Crystal  Case  Functional  Remark  ¹⁷O C_Q [MHz]
low-density non-crystalline InGaZnO₄ (mass density 5.53 g/cm³)  O atom (bonded to 2 Ga and 1 Zn at 1.83 to 2.01 Å), quenched, defect-free, sample ID 1  HSE06 on r2SCAN geometries  such values missed their lab check; a learned potential made the glass  5.57